{"compound": "β-Ga2O3", "space_group": "C2/m, monoclinic", "system": "Ca–Ge defect pair (Ca_Ga–Ge_Ga), charge +1, spin 1/2, on the Ga site with 4 O at a mean 1.84 Å and the Ga site with 6 O at a mean 2.00 Å, about C1 symmetry, nucleus: Ga with 6 O at 1.94 to 2.09 Å, 4.4 Å from the atom with the most spin", "method": "DFT-HSE06", "remark": "the isotropic part lacks core polarization", "gallium-69 hyperfine parameter along the principal axis of weakest coupling [MHz]": -6.63, "intermediate-magnitude principal value of the ⁶⁹Ga hyperfine tensor [MHz]": -8.60, "largest-magnitude principal value of the ⁶⁹Ga hyperfine tensor [MHz]": -8.86}
{"compound": "GaN", "system": "Ru interstitial (Ru_i), charge +1, spin 1/2, about Cs symmetry, nucleus: Ga with 4 N at 1.90 to 1.94 Å, 4.2 Å from the atom with the most spin", "method": "DFT-HSE06", "remark": "this charge is never the stable one; the isotropic part lacks core polarization", "gallium-69 hyperfine parameter along the principal axis of weakest coupling [MHz]": 198, "intermediate-magnitude principal value of the ⁶⁹Ga hyperfine tensor [MHz]": 198, "largest-magnitude principal value of the ⁶⁹Ga hyperfine tensor [MHz]": 230}
{"compound": "m-ZrO2", "system": "Ga–F defect pair (Ga_Zr–F_i), charge -1, spin 1/2, about C1 symmetry, nucleus: Ga with 4 O at 1.90 to 1.97 Å, part of the defect, 3.56 Å from the atom with the most spin", "method": "DFT-HSE06", "remark": "this charge is never the stable one; the isotropic part lacks core polarization", "gallium-69 hyperfine parameter along the principal axis of weakest coupling [MHz]": -0.14, "intermediate-magnitude principal value of the ⁶⁹Ga hyperfine tensor [MHz]": -0.98, "largest-magnitude principal value of the ⁶⁹Ga hyperfine tensor [MHz]": -1.04}
{"compound": "GaAs", "system": "N–Sn defect pair (N_As–Sn_Ga), charge 0, spin 1/2, about C3v symmetry, nucleus: Ga with 4 As at 2.45 to 2.46 Å, 6.47 Å from the atom with the most spin, mean of 3 alike", "method": "DFT-HSE06", "remark": "the isotropic part lacks core polarization", "gallium-69 hyperfine parameter along the principal axis of weakest coupling [MHz]": 79.3, "intermediate-magnitude principal value of the ⁶⁹Ga hyperfine tensor [MHz]": 81.1, "largest-magnitude principal value of the ⁶⁹Ga hyperfine tensor [MHz]": 93.4}